Simulation summary

crystal; system; functional; remark; molecular E_ads, negative for exothermic adsorption [eV]
bare Ru(0001); (ethylcyclopentadienyl)(pyrrolyl)ruthenium adsorbed, 1.01 nm² cell; RPBE//r2SCAN+rVV10; "not checked against measurements; crowded by its periodic images; the adsorbed molecule has a nearly broken bond"; -1.21
a-SiO2 (4.1 OH/nm²); "MoCl5 adsorbed on a full inhibitor layer of butyl(dimethylamino)dimethylsilane (bound by SiMe2(nBu)(NMe2) + H* → SiC6H15* + C2H7N; 2.1 per nm²), surface cell area 1.45 nm²"; optB88-vdW//r2SCAN+rVV10; "not checked against measurements; one patch of a glass that a learned potential made; the slab has a lower form"; -0.88